- AlGa3N3As [P3m1], neutral nitrogen self-interstitial, 48 atoms per supercell: DFT-PBEsol electronic DOS in a window of about ±0.4 eV centered on the Fermi energy 0.121 states/eV per atom
- Ga3Li2NaS3Se3 [P31m]: PBE0 calculated energy band gap 2.4 eV